| Formula | Symmetry | Theory | Result |
|---|---|---|---|
| Li3NiIn2O6 | C2/m | r²SCAN+U | quadrupole coupling size (In) 104 MHz; highest NQR line (In) 16.0 MHz |
| KAsO3 | P212121 | DFT-r2SCAN | quadrupole coupling size (As) 150 MHz; highest NQR line (As) 79.1 MHz |
| monoclinic scandium nickel nitride Sc6Ni2N | P2_1/c | DFT-r2SCAN | quadrupole coupling size (N) 0.117 MHz; highest NQR line (N) 0.104 MHz |
| orthorhombic magnesium manganese phosphide MgMnP | Pnma | DFT-r2SCAN | quadrupole coupling size (Mn) 15.8 MHz; highest NQR line (Mn) 4.60 MHz; field gradient Vzz (P) 1.66 ×10²¹ V/m²; field gradient's asymmetry (P) 0.11 |
| BaSrMg2 | Cm | DFT-r2SCAN | quadrupole coupling size (Sr) 9.38 MHz; highest NQR line (Sr) 1.49 MHz |
| monoclinic Tl3Sb2AsTe6 | C2/m | r²SCAN+rVV10 | quadrupole coupling size (As) 8.63 MHz; highest NQR line (As) 4.53 MHz |
| C15H5BBr2Cl4F2N2O | P-1 | r²SCAN+rVV10 | quadrupole coupling size (O) 11.4 MHz; highest NQR line (O) 3.05 MHz |
| tetragonal Sc4TiIn3 intermetallic | I4/mmm | DFT-r2SCAN | quadrupole coupling size (Ti) 3.23 MHz; highest NQR line (Ti) 0.693 MHz |
| tetragonal HfPd2Zn intermetallic | P4/mmm | DFT-r2SCAN | quadrupole coupling size (Pd) 47.7 MHz; highest NQR line (Pd) 14.3 MHz; field gradient Vzz (Zn) -1.58 ×10²¹ V/m²; field gradient's asymmetry (Zn) 0.00; quadrupole coupling size (Zn) 4.65 MHz; highest NQR line (Zn) 1.40 MHz |
| orthorhombic rubidium sodium gallium arsenide Rb2NaGaAs2 | Ibam | r²SCAN+rVV10 | quadrupole coupling size (Na) 2.95 MHz; highest NQR line (Na) 1.49 MHz; field gradient Vzz (Ga) -0.21 ×10²¹ V/m²; field gradient's asymmetry (Ga) 0.53; quadrupole coupling size (Ga) 0.850 MHz; highest NQR line (Ga) 0.444 MHz |
| tetragonal rubidium calcium iron arsenide RbCaFe4As4 | P4/mmm | DFT-r2SCAN | quadrupole coupling size (Ca) 0.432 MHz; highest NQR line (Ca) 0.090 MHz; field gradient Vzz (Fe) -4.12 ×10²¹ V/m²; field gradient's asymmetry (Fe) 0.54 |
| RbKLiI3 | C2/m | r²SCAN+rVV10 | quadrupole coupling size (K) 0.344 MHz; highest NQR line (K) 0.197 MHz; field gradient Vzz (Li) 0.20 ×10²¹ V/m²; field gradient's asymmetry (Li) 0.04; quadrupole coupling size (Li) 0.196 MHz; highest NQR line (Li) 0.098 MHz |